Computed values

Within HSE06, the magnesium–carbon complex (Mg_Al–C_O) in corundum (Al2O3) (in its lowest form at each charge) (remark: the supercell may bias an open shell's anisotropy; not checked against measurements) is found to have a ∂E^f/∂ε_biax, (001) plane, tensile ε > 0, q = -1, EF = VBM of -314 meV/%, a lowest slope of formation energy vs. tensile strain among defect orientations, uniaxial stress along [100], charge -1, Fermi level at the valence band maximum of -139 meV/% and a max ∂E_form/∂ε for [100] uniaxial stress, tension positive, maximum taken over orientations, charge state q = -1, εF = VBM of -83 meV/%. Within r2SCAN, O migration along the Σ9 (114)[1-10] symmetrical tilt grain boundary in fcc Ir (remark: this method missed its lab check) is found to have an energy of O in the substitutional position above its ground-state configuration there of 0.00 eV and an interstitial O energy relative to the most stable O site there of 0.24 eV.